- amorphous SiO2 with 4.1 OH per nm², C atom (in C2H5Ga; bonded to 2 H, C and Ga) of the adsorbed product of the step O-H* + O-GaEt2* → (O)2GaEt* + C2H6 (earlier: GaEt3 binds at O-H and loses Et as C2H6), coverage 0.69 per nm²: r2SCAN ΔSCF on r2SCAN+rVV10 geometries (remark: not checked against measurements; one small patch, and a learned potential made the glass; the surface is metastable, as it has a lower form; the product may have lower forms) core-level C 1s binding-energy shift (relative to C bonded to 2 H, C and Ga in gaseous GaEt3) 1.02 eV, initial-state part of the C 1s shift (relative to C bonded to 2 H, C and Ga in gaseous GaEt3) 1.52 eV, final-state (screening) part of the C 1s shift (relative to C bonded to 2 H, C and Ga in gaseous GaEt3) -0.50 eV